formula  system  theory  remark  result
α-cristobalite SiO2(101) surface with 4.9 single silanol groups per nm²  N atom (in C4H14HfN3; bonded to 2 H and Hf; accepting an H bond from O) of the adsorbed product of the step O-Hf(C5H5)(NMe2)2* + NH3 → O-Hf(NH2)(NMe2)2* + CpH (earlier: HfCp(NMe2)3 binds at O-H and loses NMe2 as HNMe2), areal coverage of 0.61 per square nanometer  HSE06 ΔSCF on r²SCAN+rVV10 geometries  not checked against measurements; the product may have lower forms  XPS chemical shift of N 1s vs. N bonded to 3 H in NH3(g) -2.06 eV
beta-silicon nitride  V_N, charge +1, on the N site with 3 Si at 1.73 Å, atom: N with 3 Si at 1.72 to 1.75 Å, 2.8 Å from the defect  r²SCAN ΔSCF  such values missed their lab check  N 1s core-level shift relative to the same site in the perfect crystal 0.60 eV; N 1s core-level binding energy shift relative to the average over N sites in the perfect crystal 0.70 eV; N 1s BE shift due to initial-state effects, relative to the same lattice site in the pristine bulk 0.85 eV; ΔEB(N 1s) due to final-state effects (vs. the same site in the pristine host) -0.25 eV